First-principles data

With LDA, we obtain for AgCu2In (Cmmm) (on the lattice of AgCu2Al) a density of states within about 0.2 eV of the Fermi level of 0.236 states/eV per atom and a mean Fermi velocity of 11.73 10⁵ m/s.
Calculations on RuSi2 (Fm-3m) with PBE yield a density of states within about 0.2 eV of the Fermi level of 0.772 states/eV per atom and a mean Fermi velocity of 5.396 10⁵ m/s.
Calculations on FePd (R-3m, rhombohedral) with PBE yield a density of states within about 0.2 eV of the Fermi level of 0.909 states/eV per atom, a mean Fermi velocity of 3.709 10⁵ m/s, a spin polarisation near the Fermi level of -68.99 % and a largest spin moment on one atom of 2.950 μB. Measurements on FePd (CuAu type, P4/mmm) find an ordered moment of 2.9 μB (for Fe, ordered state).
Calculations on Ag6ZnSi (Pmm2, orthorhombic) with r2SCAN yield a density of states within about 0.2 eV of the Fermi level of 0.234 states/eV per atom.
Calculations on V3Te4 (C2/m) with PBE+rVV10L yield a density of states within about 0.2 eV of the Fermi level of 0.720 states/eV per atom, a spin polarisation near the Fermi level of 13.36 % and a largest spin moment on one atom of 1.725 μB.
Calculations on TaNbCN (R3m) (-1% biaxial strain in the (10-10) plane) with PBEsol yield a density of states within about 0.2 eV of the Fermi level of 0.299 states/eV per atom, a mean Fermi velocity of 7.849 10⁵ m/s, an energy relative to the unstrained cell of 4.475 meV/atom and a mean in-plane stress, positive in tension of -6.489 GPa.
With PBEsol, we obtain for Y2PCl3 (P4/mmm, tetragonal) (+3% [110] uniaxial strain) a density of states within about 0.2 eV of the Fermi level of 0.268 states/eV per atom, an energy relative to the unstrained cell of 6.271 meV/atom and a uniaxial stress, positive in tension of 2.590 GPa.
Calculations on Ca2VNbO6 (P4/mmm, tetragonal) with PBE yield a density of states within about 0.2 eV of the Fermi level of 0.292 states/eV per atom and a largest spin moment on one atom of 1.401 μB.
Calculations on In2HN (R3m) (on the lattice of Li2HN) with PBE yield a density of states within about 0.2 eV of the Fermi level of 0.205 states/eV per atom and a mean Fermi velocity of 3.788 10⁵ m/s.
Calculations on TiVC2 (R-3m, rhombohedral) with PBE yield a density of states within about 0.2 eV of the Fermi level of 0.423 states/eV per atom and a mean Fermi velocity of 4.039 10⁵ m/s.
With PBE+D3(BJ), we obtain for Ga2Se2Te (R3m, rhombohedral) a density of states within about 0.2 eV of the Fermi level of 0.290 states/eV per atom.
Calculations on rutile RuO2 with PBEsol yield a density of states within about 0.2 eV of the Fermi level of 0.584 states/eV per atom.